{"compound": "La₆NO₅", "space_group": "C2/m, No. 12", "method": "hybrid DFT (HSE06)", "calculated E_gap [eV]": 0.00}
{"compound": "Ir", "space_group": "P63/mmc", "system": "(0001) surface, 6.6 Å film", "method": "hybrid DFT (HSE06)", "D(E) averaged from about 0.2 eV below to about 0.2 eV above EF [states/eV per atom]": 1.062}
{"compound": "Sc₄GeO₈", "space_group": "C2/m, No. 12", "system": "(100) face, 10.1 Å thick layer", "method": "DFT (PBEsol)", "ionization energy [eV]": 8.28}
{"compound": "Ru2CoNi", "space_group": "P-6m2", "method": "DFT (PBEsol)", "lowest q = 0 optical phonon frequency ν_opt (minus sign if imaginary) [cm-1]": 118.5}
{"compound": "Ba₂Pt₃PdGa₄", "space_group": "C222, No. 21", "system": "neutral Pt on the Ga site (PtGa) (site 2 of 3), relative to the pure elements, supercell of 30 atoms", "method": "DFT (PBEsol)", "formation energy E_f [eV]": 0.71}
{"compound": "scandium monoxide", "space_group": "R-3m, No. 166", "system": "(10-10) face, 9.5 Å thick layer", "method": "r²SCAN+D3(BJ)", "surface energy σ [J/m2]": 1.51}
{"compound": "Mg₃CdZn₂S₆", "space_group": "Cm, No. 8", "system": "neutral missing Mg atom (VMg) (site 2 of 3), relative to the pure elements, supercell of 36 atoms", "method": "hybrid DFT (HSE06)", "remark": "doubtful: it includes the strain energy of another functional's geometry", "formation energy E_f [eV]": 6.82}
{"compound": "ordered Ga₀.₄Al₀.₆P", "space_group": "I-4m2, No. 119", "method": "hybrid DFT (HSE06)", "calculated largest energy gap near the Fermi level [eV]": 2.274, "calculated E_LUMO − E_HOMO [eV]": 2.274}